Calculated properties

Within PET-MAD (a learned potential), the Cu Σ17(530) GB with interstitial C at site 3 and substitutional C at the large-volume site is found to have a grain boundary segregation energy per defect of -0.326 eV, a grain boundary energy of 0.626 J/m² and an excess volume of 0.577 Å.

Within PET-MAD (a learned potential), a Σ7(123) grain boundary in Mo, second form, with its roomy atom taken out and S for its tight atom is found to have a grain boundary segregation energy per defect of -1.12 eV and an excess volume of 0.794 Å.